Within TM, Co2Pt3Pd2 (C2/m) (spins alternating (010) planes) is found to have a DOS near EF (about ±0.4 eV) of 0.984 states/eV per atom and a highest spin magnetic moment among all atomic sites of 2.027 Bohr magnetons.
Pd₅P (Cmme, No. 67) was studied in PBEsol, where its DOS near EF (about ±0.4 eV) equals 0.879 states/eV per atom.
Within SCAN+rVV10, SrMgZnSi₂ (P4/nmm, No. 129) is found to have a DOS near EF (about ±0.4 eV) of 0.192 states/eV per atom.
NbMo3Se7Te (P3m1) was studied in r2SCAN+D3(BJ), where its DOS near EF (about ±0.4 eV) equals 0.249 states/eV per atom.
Within TM, LaMn₂Si₂C (P4/mmm, No. 123) (magnetic moments reversed on every other (100) plane) is found to have a DOS near EF (about ±0.4 eV) of 0.699 states/eV per atom and a highest spin magnetic moment among all atomic sites of 0.001 Bohr magnetons.
Within r2SCAN, PbMo₆C₃Ge₄ (R3m, No. 160) is found to have a DOS near EF (about ±0.4 eV) of 0.694 states/eV per atom.
Ni₅Cu₃In₄ (P3m1, No. 156) (under 12 GPa) was studied in TM, where its DOS near EF (about ±0.4 eV) equals 0.514 states/eV per atom.
MnAu2Ga (Pmmm) was studied in HSE06, where its DOS near EF (about ±0.4 eV) equals 0.282 states/eV per atom and its highest spin magnetic moment among all atomic sites equals 4.386 Bohr magnetons.